{"formula": "polar orthorhombic (Pca21) ZrO2 with Ce on 9.38% of the cation sites", "case": "stress-free, one quasi-random Zr29Ce3O64 cell, uniform polarization reversal with oxygen crossing the cation planes, through Pbcm", "xc": "PBEsol", "remark": "not checked against measurements", "switching barrier [meV per formula unit]": 134.3, "energy of the reversed state relative to the start, with the dopants left in place [meV per formula unit]": -0.2, "spontaneous polarization (half the charge switched along c) [μC/cm²]": 69.9}
{"formula": "ZrO2:Ge (Pca2₁, Ge on 6.25% of cation sites)", "case": "(111) layer under equibiaxial strain of 0%, one Zr30Ge2O64 special quasi-random cell, domain-wall-free switching through Pbcm with oxygen displaced across the cation layers", "xc": "r²SCAN+rVV10", "remark": "not checked against measurements", "switching barrier [meV per formula unit]": 150.6, "energy of the reversed state relative to the start, with the dopants left in place [meV per formula unit]": 0.2, "spontaneous polarization (half the charge switched along c) [μC/cm²]": 77.0, "spontaneous polarization (normal to the film) [μC/cm²]": 45.0}
{"formula": "wurtzite-structure AlN with an overall cation-site Sc fraction of 50% and the dopants placed only in every other basal plane", "case": "stress: 0, cell: Al24Sc24N48, polarization reversal path: lowest found without constraints, formula units switched: 48", "xc": "HSE06 on r²SCAN+rVV10 geometries", "remark": "not checked against measurements", "switching barrier [meV per formula unit]": 60.8}
{"formula": "polar orthorhombic ZrO2 (space group 29) with cation-site Gd at 6.25% and compensating O vacancies on 1.56% of the O sublattice", "case": "(001)-oriented film at -2% epitaxial strain, biaxial, one Zr30Gd2O63 special quasirandom structure, uniform switching through the t-phase", "xc": "LDA", "remark": "not checked against measurements", "switching barrier [meV per formula unit]": 20.7, "energy of the reversed state relative to the start, with the dopants left in place [meV per formula unit]": 19.9, "spontaneous polarization (half the charge switched along c) [μC/cm²]": 41.5}
{"formula": "polar orthorhombic (Pca21) Hf0.5Zr0.5O2 with Y on 6.25% of the cation sites, Sc on 6.25% of the cation sites and compensating vacancies on 3.12% of the O sites", "case": "stress-free, one quasi-random Hf14Zr14Y2Sc2O62 cell, uniform polarization reversal through the tetragonal structure", "xc": "r²SCAN+rVV10", "remark": "not checked against measurements; the polar phase is strongly distorted; probably an upper bound", "switching barrier [meV per formula unit]": 25.5}
{"formula": "orthorhombic Pca2_1 Hf0.5Zr0.5O2 with Gd and Ga on 3.12% and 3.12% of the cation sites and compensating V_O on 1.56% of the O sites", "case": "stress-free, one SQS (Hf15Zr15GdGaO63), homogeneous switching, polar layers become spacers and spacers become polar", "xc": "HSE06 on r²SCAN+rVV10 geometries", "remark": "not checked against measurements", "switching barrier [meV per formula unit]": 39.0}
{"formula": "Pca2₁ Hf0.5Zr0.5O2 with an uncompensated oxygen-vacancy concentration of 1.56% of the O sublattice", "case": "fully relaxed, one Hf16Zr16O63 SQS, lowest unconstrained polarization switching pathway found for 32 f.u.", "xc": "r²SCAN+rVV10", "remark": "not checked against measurements; the saddle is unconfirmed; a path that begins at a vacancy wasn't tried", "switching barrier [meV per formula unit]": 55.0}
{"formula": "polar orthorhombic ZrO2 (space group 29) with cation-site Dy at 6.25% and compensating O vacancies on 1.56% of the O sublattice", "case": "stress-free, one SQS (Zr30Dy2O63), homogeneous switching, polar layers become spacers and spacers become polar", "xc": "r2SCAN", "remark": "not checked against measurements", "switching barrier [meV per formula unit]": 32.4, "energy of the reversed state relative to the start, with the dopants left in place [meV per formula unit]": 15.7, "spontaneous polarization (half the charge switched along c) [μC/cm²]": 45.5}
{"formula": "Al0.75Sc0.25N (wurtzite), B content 8.33% of cation sites", "case": "(0001) epitaxial film, -2% biaxial strain, alloy modeled by one Al32Sc12B4N48 SQS, polarization reversal of 48 formula units along the lowest path found without constraints", "xc": "HSE06 on r²SCAN+rVV10 geometries", "remark": "not checked against measurements", "switching barrier [meV per formula unit]": 51.4}
{"formula": "Hf0.5Zr0.5O2:C (Pca2₁, C on 3.12% of cation sites)", "case": "σ = 0, Zr16Hf15CO64 SQS (one configuration), homogeneous P reversal through P4_2/nmc", "xc": "HSE06 on r²SCAN+rVV10 geometries", "remark": "not checked against measurements; the tetragonal structure is distorted", "switching barrier [meV per formula unit]": 89.8}
{"formula": "wz-GaN", "case": "(0001) film, +2% biaxial strain, lowest-barrier unconstrained switching path found, 48 f.u.", "xc": "HSE06 on r²SCAN+rVV10 geometries", "remark": "not checked against measurements", "switching barrier [meV per formula unit]": 108.0}
{"formula": "Al0.67Sc0.33N (wurtzite), Gd content 8.33% of cation sites", "case": "fully relaxed, one Al28Sc16Gd4N48 SQS, lowest unconstrained polarization switching pathway found for 48 f.u.", "xc": "r²SCAN+rVV10", "remark": "not checked against measurements", "switching barrier [meV per formula unit]": 62.6}
{"formula": "polar orthorhombic ZrO2 (space group 29) with cation-site Mg at 3.12% and compensating O vacancies on 1.56% of the O sublattice", "case": "(111) film, -3% biaxial strain, Zr31MgO63 SQS cell, homogeneous polarization switching with polar and spacer layers interchanged", "xc": "HSE06 on r²SCAN+rVV10 geometries", "remark": "not checked against measurements", "switching barrier [meV per formula unit]": 27.0}
{"formula": "Ca and Zr co-doped wurtzite GaN (16.7% and 16.7% of cation sites, respectively)", "case": "fully relaxed, one Ga32Ca8Zr8N48 SQS, uniform switching through the layered hexagonal (P6_3/mmc) structure", "xc": "r2SCAN", "remark": "not checked against measurements", "switching barrier [meV per formula unit]": 245.9, "energy of the reversed state relative to the start, with the dopants left in place [meV per formula unit]": -2.5, "spontaneous polarization (half the charge switched along c) [μC/cm²]": 112.9}
{"formula": "Al0.67Sc0.33N (wurtzite), B content 8.33% of cation sites", "case": "fully relaxed, one Al28Sc16B4N48 SQS, lowest unconstrained polarization switching pathway found for 48 f.u.", "xc": "HSE06 on r²SCAN+rVV10 geometries", "remark": "not checked against measurements", "switching barrier [meV per formula unit]": 48.4}
{"formula": "wurtzite GaN with Lu on 4.17% of the cation sites", "case": "stress-free, one quasi-random Ga46Lu2N48 cell, uniform polarization reversal through the layered hexagonal structure", "xc": "HSE06 on r²SCAN+rVV10 geometries", "remark": "not checked against measurements", "switching barrier [meV per formula unit]": 455.7}
{"formula": "ZrO2:Ti (Pca2₁, Ti on 6.25% of cation sites)", "case": "(001) film, -1% biaxial strain, Zr30Ti2O64 SQS cell, homogeneous polarization switching with polar and spacer layers interchanged", "xc": "HSE06 on r²SCAN+rVV10 geometries", "remark": "not checked against measurements", "switching barrier [meV per formula unit]": 38.5}
{"formula": "Zn and Hf co-doped wurtzite GaN (4.17% and 4.17% of cation sites, respectively)", "case": "fully relaxed, one Ga44Zn2Hf2N48 SQS, uniform switching through the layered hexagonal (P6_3/mmc) structure", "xc": "LDA", "remark": "not checked against measurements", "switching barrier [meV per formula unit]": 424.6, "energy of the reversed state relative to the start, with the dopants left in place [meV per formula unit]": 1.1, "spontaneous polarization (half the charge switched along c) [μC/cm²]": 134.2}
{"formula": "polar orthorhombic HfO2 (space group 29) with cation-site Er at 12.5% and compensating O vacancies on 3.12% of the O sublattice", "case": "σ = 0, Hf28Er4O62 SQS (one configuration), homogeneous P reversal through P4_2/nmc", "xc": "HSE06 on r²SCAN+rVV10 geometries", "remark": "not checked against measurements", "switching barrier [meV per formula unit]": 37.7}
{"formula": "GaN (wurtzite), Lu content 50% of cation sites", "case": "fully relaxed, one Ga24Lu24N48 SQS, uniform switching through the layered hexagonal (P6_3/mmc) structure", "xc": "r2SCAN", "remark": "not checked against measurements", "switching barrier [meV per formula unit]": 138.6, "energy of the reversed state relative to the start, with the dopants left in place [meV per formula unit]": 4.6, "spontaneous polarization (half the charge switched along c) [μC/cm²]": 96.2}
{"formula": "polar orthorhombic (Pca21) HfO2 with Lu on 3.12% of the cation sites and Nb on 3.12% of the cation sites", "case": "σ = 0, Hf30LuNbO64 SQS (one configuration), homogeneous P reversal through P4_2/nmc", "xc": "r2SCAN", "remark": "not checked against measurements", "switching barrier [meV per formula unit]": 76.1, "energy of the reversed state relative to the start, with the dopants left in place [meV per formula unit]": -1.1, "spontaneous polarization (half the charge switched along c) [μC/cm²]": 52.0}
{"formula": "Ca and Zr co-doped wurtzite GaN (25% and 25% of cation sites, respectively)", "case": "fully relaxed, one Ga24Ca12Zr12N48 SQS, uniform switching through the layered hexagonal (P6_3/mmc) structure", "xc": "PBEsol", "remark": "not checked against measurements", "switching barrier [meV per formula unit]": 109.1, "energy of the reversed state relative to the start, with the dopants left in place [meV per formula unit]": -4.5, "spontaneous polarization (half the charge switched along c) [μC/cm²]": 96.1}
{"formula": "AlN (wurtzite), Lu content 8.33% of cation sites", "case": "(0001) epitaxial film, +3% biaxial strain, alloy modeled by one Al44Lu4N48 SQS, polarization reversal of 48 formula units along the lowest path found without constraints", "xc": "r²SCAN+rVV10", "remark": "not checked against measurements", "switching barrier [meV per formula unit]": 66.2}
{"formula": "polar orthorhombic (Pca21) ZrO2 with Ga on 3.12% of the cation sites and Ta on 3.12% of the cation sites", "case": "fully relaxed, one Zr30GaTaO64 SQS, uniform shift-across (SA) switching path through Pbcm, O passing through the cation planes", "xc": "HSE06 on r²SCAN+rVV10 geometries", "remark": "not checked against measurements", "switching barrier [meV per formula unit]": 161.9}
{"formula": "polar orthorhombic (Pca21) Hf0.5Zr0.5O2 with Sc on 6.25% of the cation sites and compensating vacancies on 1.56% of the O sites", "case": "(001) film at +1% biaxial strain, one quasi-random Hf15Zr15Sc2O63 cell, uniform polarization reversal with the polar and spacer layers swapping roles", "xc": "LDA", "remark": "not checked against measurements", "switching barrier [meV per formula unit]": 39.7, "energy of the reversed state relative to the start, with the dopants left in place [meV per formula unit]": 11.6, "spontaneous polarization (half the charge switched along c) [μC/cm²]": 49.9}
{"formula": "polar orthorhombic HfO2 (space group 29) with cation-site Ba at 3.12% and compensating O vacancies on 1.56% of the O sublattice", "case": "(001) epitaxial film, -1% biaxial strain, alloy modeled by one Hf31BaO63 SQS, polarization reversal of 32 formula units along the lowest path found without constraints", "xc": "r²SCAN+rVV10", "remark": "not checked against measurements; the path passes a structure below both polar states", "switching barrier [meV per formula unit]": 33.7}
{"formula": "polar orthorhombic (Pca21) ZrO2 with Al on 3.12% of the cation sites and Ta on 3.12% of the cation sites", "case": "fully relaxed, one Zr30AlTaO64 SQS, lowest unconstrained polarization switching pathway found for 32 f.u.", "xc": "r²SCAN+rVV10", "remark": "not checked against measurements", "switching barrier [meV per formula unit]": 21.9}
{"formula": "polar orthorhombic ZrO2 (space group 29) with cation-site Lu at 6.25% and compensating O vacancies on 1.56% of the O sublattice", "case": "stress-free, one SQS (Zr30Lu2O63), homogeneous switching, polar layers become spacers and spacers become polar", "xc": "HSE06 on r²SCAN+rVV10 geometries", "remark": "not checked against measurements", "switching barrier [meV per formula unit]": 33.5}
{"formula": "polar orthorhombic (Pca21) HfO2 with In on 6.25% of the cation sites and Nb on 6.25% of the cation sites", "case": "fully relaxed, one Hf28In2Nb2O64 SQS, lowest unconstrained polarization switching pathway found for 32 f.u.", "xc": "r2SCAN", "remark": "not checked against measurements", "switching barrier [meV per formula unit]": 56.1}
{"formula": "w-Ga0.75Sc0.25N with 12.5% O on the anion sublattice and 4.17% compensating vacancies on the cation sublattice", "case": "fully relaxed, one Ga34Sc12N42O6 SQS, uniform switching through the layered hexagonal (P6_3/mmc) structure", "xc": "HSE06 on r²SCAN+rVV10 geometries", "remark": "not checked against measurements", "switching barrier [meV per formula unit]": 248.3}
{"formula": "Hf0.5Zr0.5O2:Ti (Pca2₁, Ti on 6.25% of cation sites)", "case": "(001) epitaxial film, +2% biaxial strain, alloy modeled by one Hf15Zr15Ti2O64 SQS, polarization reversal of 32 formula units along the lowest path found without constraints", "xc": "LDA", "remark": "not checked against measurements; the path passes a structure below both polar states; its saddle is one of uniform reversal", "switching barrier [meV per formula unit]": 10.8}
{"formula": "polar orthorhombic (Pca21) Hf0.5Zr0.5O2 with La on 3.12% of the cation sites and Ta on 3.12% of the cation sites", "case": "σ = 0, Hf15Zr15LaTaO64 SQS (one configuration), homogeneous P reversal through P4_2/nmc", "xc": "r²SCAN+rVV10", "remark": "not checked against measurements", "switching barrier [meV per formula unit]": 56.6, "energy of the reversed state relative to the start, with the dopants left in place [meV per formula unit]": -3.3, "spontaneous polarization (half the charge switched along c) [μC/cm²]": 52.8}